Simulation summary

crystal & space group & case & measured & theory & result \\
\hline
rhombohedral TlGe$_{3}$SbTe$_{5}$ & R3m & temperature: 300 & - & HSE06 & BTE-predicted c-direction phonon thermal conductivity κ$_{ph}$ at 300 K in HSE06 0.38 W/(m K) \\
monoclinic YV$_{3}$O$_{9}$ & P2$_{1}$/m & - & - & HSE06 & atomic volume 12 Å³ per atom \\
Sr3Ni2O6 & I4/mmm & - & - & r2SCAN & B$_{0}$ 124 GPa \\
patronite VS4 & C2/c & - & density 2.81 g/cm³ (patronite, measured specific gravity) & r²SCAN+rVV10 & crystallographic density D$_{x}$ 2.83 g cm⁻³; energy relative to the most stable decomposition products -28 meV per atom; cohesive energy per atom 4.11 eV atom⁻¹ \\
orthorhombic PbCu$_{2}$Te$_{2}$S & Imm2 & - & - & r2SCAN & enthalpy of formation -0.2 eV atom⁻¹ \\
orthorhombic BaZnGeSe$_{4}$ & Ama2 & - & - & HSE06 & κ$_{L}$ along a at 300 K (HSE06, BTE) 1.04 W/(m K); κ$_{lat}$ along the b axis at 300 K from the phonon Boltzmann equation in HSE06 1.09 W/(m K); BTE-predicted c-direction phonon thermal conductivity κ$_{ph}$ at 300 K in HSE06 2.51 W/(m K); MFP below which phonons contribute 50% of κ$_{lat}$ at 300 K (HSE06, BTE) 20.2 nm; average lattice thermal conductivity without isotope scattering at 300 K from the Boltzmann transport equation using HSE06 1.57 W/(m K); relative weight of the four-phonon channel in the scattering of phonons that carry heat, from HSE06-based Boltzmann transport at 300 K 7.8 % \\
ScZr4N5 & I4/m & pair: Sc Zr & - & PET-MAD, in a cluster expansion on structures that the potential relaxed and DFT didn't & critical temperature for disordering predicted by a machine-learned interatomic potential's cluster expansion 130 K; temperature of complete disorder from a cluster expansion fitted to a machine-learned potential 130 K; antisite concentration at 1000 K from a cluster expansion fitted to a machine-learned potential 80 %; chemical ordering energy from a cluster expansion fitted to a machine-learning potential 5 meV per atom \\
double perovskite La$_{2}$ZnPtO$_{6}$ & - & - & - & r²SCAN+rVV10 & total magnetic moment per atom 0.0 μ_B/atom \\
tetragonal NaAu$_{4}$In$_{2}$ (1 1 2) & I4/mmm & - & - & r2SCAN & E$_{vac}$ − E$_{F}$ 4.2 eV \\
monoclinic Na$_{2}$MgZr(PO$_{4}$)$_{2}$(SO$_{4}$) & Cc & - & - & r²SCAN+rVV10 & atomic volume 13 Å³ per atom \\
rhombohedral VFeCo$_{4}$Ga$_{2}$ & R-3m & - & - & r²SCAN+DMFT at 600 K with a fixed double counting & relative resistivity variation (assumed scattering rate 1/τ → 0.1/τ) 15 %; thermoelectric power factor S²σ of the paramagnetic phase at 600 K from DMFT 3.3 μW/(cm K²); κ$_{el}$ (DMFT, PM phase, T = 600 K) 7.5 W/(m K) \\
rhombohedral ZnInAsTe & R3m & - & - & Boltzmann equation in r²SCAN & relative coherence contribution to the lattice thermal conductivity at 300 K (BTE, r2SCAN) 0.57 %; ratio of largest to smallest principal lattice thermal conductivity at 300 K from the phonon Boltzmann equation at the r²SCAN level 1.24; lowest principal lattice thermal conductivity at 300 K from the phonon Boltzmann equation with r2SCAN force constants 10.14 W/(m K); average phonon linewidth-to-frequency ratio at 300 K from the Boltzmann transport equation with r2SCAN 1.53 %; r2SCAN BTE lattice thermal conductivity at 300 K, averaged over x, y and z 11.77 W/(m K) \\